We ran r2SCAN meta-GGA on a Ga atom (neighbours O at 1.86, 1.87, 1.88 and 1.90 Å; nearest metal Ga at 2.89 Å; 2.11 Å from the defect) at an O vacancy (charge +2; the missing O was bonded to 3 Ga; nearest metals Ga at 1.9 Å, Ga at 2.0 Å, Ga at 2.1 Å, Ga at 2.7 Å and Ga at 2.9 Å) in Ga₂O₃ (amorphous) (remark: such values missed their lab check; a learned potential made the glass) and found that its quadrupole coupling C_Q of ⁷¹Ga is -16.7 MHz and its field-gradient asymmetry η is 0.79. When a Ga atom (bonded to 5 O; 3.71 Å from the defect) at interstitial H (charge +1; as a hydroxyl; nearest metals Ga at 2.5 Å, Zn at 2.6 Å, Zn at 2.7 Å, In at 2.7 Å and Zn at 3.1 Å) in amorphous InGaZnO4 is calculated with LAK on r2SCAN geometries (remark: such values missed their lab check; a learned potential made the glass), the quadrupole coupling C_Q of ⁷¹Ga is 16.3 MHz. We ran LAK on r2SCAN geometries on a Ga atom (bonded to 4 O; 3.70 Å from the defect) at an O vacancy (charge 0; the missing O was bonded to 1 In and 2 Ga; nearest metals In at 1.5 Å, Ga at 1.8 Å, Ga at 2.5 Å, Ga at 3.4 Å and Ga at 3.7 Å) in amorphous In-Ga-O with In:Ga = 1:5 (remark: such values missed their lab check; a learned potential made the glass) and found that its quadrupole coupling C_Q of ⁷¹Ga is 15.6 MHz. We ran LAK on r2SCAN geometries on a Ga atom (bonded to 5 O at 1.89 to 2.24 Å) in amorphous In-Ga oxide (In:Ga = 3:1) (defect-free, quenched sample 2) (remark: such values missed their lab check; a learned potential made the glass) and found that its quadrupole coupling C_Q of ⁷¹Ga is -14.7 MHz. When a Ga atom (bonded to 5 O; 3.71 Å from the defect) at an O vacancy (charge 0; the missing O was bonded to 2 In and 1 Ga; nearest metals Ga at 1.6 Å, In at 1.9 Å, In at 2.4 Å, Ga at 3.0 Å and Ga at 3.4 Å) in amorphous In-Ga-O with In:Ga = 1:2 is calculated with LAK on r2SCAN geometries (remark: such values missed their lab check; a learned potential made the glass), the quadrupole coupling C_Q of ⁷¹Ga is 26.7 MHz.